Computed values

r²SCAN predicts that an O atom (bonded to 1 In and 2 Ga; 3.03 Å from the defect) at interstitial H (charge -1; as H on metal; nearest metals Ga at 1.7 Å, In at 1.9 Å, Ga at 3.1 Å, Ga at 3.2 Å and In at 3.2 Å) in amorphous In-Ga oxide (In:Ga = 1:2) (remark: not checked against measurements; a learned potential made the glass; usually not the lowest form at this charge; includes a lasting rearrangement of the glass; without the cell's charged background, about 0.2 eV higher per unit of positive charge; with the core hole its sign may differ) has an O 1s BE shift (initial state only) vs. mean O BE of the defect-free film of -0.24 eV and an O 1s binding energy shift in the initial-state approximation, relative to the same atom without the defect of -0.06 eV. r²SCAN gives an O atom (bonded to 2 In and 2 Ga; 3.25 Å from the defect) at an O vacancy holding two H (charge +2; as one H on metal and a hydroxyl; the missing O was bonded to 3 In and 1 Ga; nearest metals In at 2.1 Å, Ga at 2.2 Å, In at 2.2 Å, In at 2.5 Å and In at 3.4 Å) in a-InGaO (In:Ga = 3:1) (remark: not checked against measurements; a learned potential made the glass; without the cell's charged background, about 0.2 eV higher per unit of positive charge; with the core hole its sign may differ) an O 1s BE shift (initial state only) vs. mean O BE of the defect-free film of -0.17 eV and an O 1s binding energy shift in the initial-state approximation, relative to the same atom without the defect of 0.22 eV. r²SCAN predicts that an O atom (bonded to 1 In and 3 Zn; 2.73 Å from the defect) at interstitial H (charge -1; as a hydroxyl; nearest metals Zn at 2.7 Å, In at 2.7 Å, Zn at 2.8 Å, Zn at 3.1 Å and Zn at 3.1 Å) in a-InZnO (In:Zn = 1:2) (remark: not checked against measurements; a learned potential made the glass; it may ionize in a larger cell; metals trap two of the electrons, and in HSE06 such forms are almost never as stable as charge +1; includes a lasting rearrangement of the glass; without the cell's charged background, about 0.2 eV higher per unit of positive charge; with the core hole its sign may differ) has an O 1s BE shift (initial state only) vs. mean O BE of the defect-free film of 0.07 eV and an O 1s binding energy shift in the initial-state approximation, relative to the same atom without the defect of -0.04 eV. r²SCAN gives an O atom (bonded to 3 In; 3.36 Å from the defect) at an O vacancy (charge +2; the missing O was bonded to 1 In and 2 Ga; nearest metals In at 2.4 Å, Ga at 2.9 Å, In at 3.3 Å, Ga at 3.4 Å and Ga at 3.5 Å) in a-InGaO (In:Ga = 1:1) (remark: not checked against measurements; a learned potential made the glass; includes a lasting rearrangement of the glass; without the cell's charged background, about 0.2 eV higher per unit of positive charge; with the core hole its sign may differ) an O 1s BE shift (initial state only) vs. mean O BE of the defect-free film of 0.02 eV and an O 1s binding energy shift in the initial-state approximation, relative to the same atom without the defect of 0.09 eV.